Simulation summary

## ordered TlIn0.5Ga0.5Se2 (I-42m)
revTPSS results
energy relative to the composition-weighted average of TlInSe2 and TlGaSe2 in their I4/mcm forms: 1.634 meV/atom